[hybrid DFT (HSE06)] MgHgSe2 [P-4m2], interstitial Hg (remark: further charges may be stable): trap level E_t − E_v (2+/+) = 1.47 eV, trap depth E_c − E_t (2+/+) = 0.04 eV, trap level E_t − E_v (+/0) = 1.50 eV, trap depth E_c − E_t (+/0) = 0.01 eV